Computed values

Q: What does DFT-r2SCAN give for a (001) slab of sodium chloride (NaCl) (d_slab = 8.4 Å)?
A: The mean nearest-neighbor separation is 2.768 angstrom and the slab thickness between the outermost nuclei is 5.663 angstrom.